Calculated properties

## AgPdSe₂O₈ [P1̄]
r2SCAN meta-GGA results
net magnetic moment: 0.00 μB/atom

## NaNdVO4 [P-421m]
r2SCAN+U results
remark: 4f moments left out
net magnetic moment: 0.00 μB/atom